DFT results

Ba2Fe3CdAs4 (barium iron cadmium arsenide) (No. 129) / isotropic Eliashberg theory in PBEsol / isotropic Eliashberg Tc: 0.0 K
Pd5B (P21/c) / isotropic Eliashberg theory in PBEsol / isotropic Eliashberg Tc: 0.0 K
Ti-Nb-Mn-Al compound Ti3Nb2Mn6Al (No. 164) / isotropic Eliashberg theory in PBEsol / isotropic Eliashberg Tc: 4.9 K